DFT results

| compound | space group | system | functional | remark | surface energy [J m⁻²] |
|---|---|---|---|---|---|
| Ag-Cu-Ni-Sn compound AgCuNiSn | Ama2 | (010) slab, 13.4 Å thick layer | HSEsol | doubtful: it includes the strain energy of another functional's geometry | 1.04 |